{"formula": "In3GaAl2Sb6", "sg": "P-4m2", "case": "neutral In vacancy (site 2 of 2), 24-atom cell, from the pure elements", "xc": "GGA-PBE", "ΔE_f [eV]": 2.48}
{"formula": "Nb₂S₂SeTe", "sg": "P3m1", "case": "neutral Vac_Se center, pure-element reservoirs, 24-atom supercell", "xc": "PBE+D3(BJ)", "ΔE_f [eV]": 2.60}
{"formula": "Pt10AuAlP2", "sg": "Pmmm", "case": "neutral P vacancy, 28-atom cell, from the pure elements", "xc": "PW91", "remark": "doubtful: it includes the strain energy of another functional's geometry", "ΔE_f [eV]": 2.72}
{"formula": "Cu₂Na₂TeO₆", "sg": "C2/m", "case": "neutral Vac_Cu center, pure-element reservoirs, 33-atom supercell", "xc": "r²SCAN", "ΔE_f [eV]": 2.52}
{"formula": "MoTaC₂", "sg": "P6̄m2", "case": "neutral Vac_Mo center, pure-element reservoirs, 36-atom supercell", "xc": "r²SCAN", "ΔE_f [eV]": 5.71}
{"formula": "Sn₄RuMg", "sg": "I4/mcm", "case": "neutral Ru_Mg center, pure-element reservoirs, 24-atom supercell", "xc": "GGA-PBEsol", "ΔE_f [eV]": 1.11}
{"formula": "Si₇C₃", "sg": "Cm", "case": "neutral Vac_Si center (site 7 of 7), in the silicon-rich limit, using a cell of 30 atoms", "xc": "GGA-PBEsol", "remark": "doubtful: it includes the strain energy of another functional's geometry", "ΔE_f [eV]": -0.78}
{"formula": "ordered AlAs₀.₅Sb₀.₅", "sg": "P3m1", "case": "neutral Vac_Sb center, pure-element reservoirs, 36-atom supercell", "xc": "GGA-PBEsol", "remark": "doubtful", "ΔE_f [eV]": 2.49}
{"formula": "tetragonal perovskite barium titanium oxide", "case": "neutral Vac_Ba center, pure-element reservoirs, 30-atom supercell", "xc": "r²SCAN", "remark": "doubtful: it includes the strain energy of another functional's geometry", "ΔE_f [eV]": 9.84}
{"formula": "Hg₂PBr", "sg": "R3m", "case": "neutral Vac_Br center, pure-element reservoirs, 28-atom supercell", "xc": "GGA-PBE", "ΔE_f [eV]": 2.09}
{"formula": "ordered GaP₀.₅Sb₀.₅", "sg": "R3m", "case": "neutral Ga_P center, pure-element reservoirs, 28-atom supercell", "xc": "MACE-MPA-0 (machine-learned potential)", "ΔE_f [eV]": 0.90}
{"formula": "InAl3N4", "sg": "P3m1", "case": "neutral Al vacancy (site 1 of 3), 32-atom cell, from the pure elements", "xc": "MACE-MPA-0 (machine-learned potential)", "ΔE_f [eV]": 8.35}
{"formula": "Sn2GeSiO8", "sg": "C2", "case": "neutral Ge interstitial, 24-atom cell, from the pure elements", "xc": "GGA-PBEsol", "ΔE_f [eV]": 0.78}
{"formula": "Mg2Zn4Se3Te3", "sg": "P3m1", "case": "neutral Mg vacancy (next to 3 Se and 1 Te), 36-atom cell, from the pure elements", "xc": "GGA-PBEsol", "ΔE_f [eV]": 4.07}
{"formula": "AlN", "case": "neutral N vacancy in a sheet, 32-atom cell, Al-rich", "xc": "optB88-vdW", "remark": "doubtful: it includes the strain energy of another functional's geometry", "ΔE_f [eV]": 3.27}
{"formula": "YLa₃O₆", "sg": "P3m1", "case": "neutral Vac_La center (site 1 of 3), pure-element reservoirs, 30-atom supercell", "xc": "GGA-PBE", "ΔE_f [eV]": 12.23}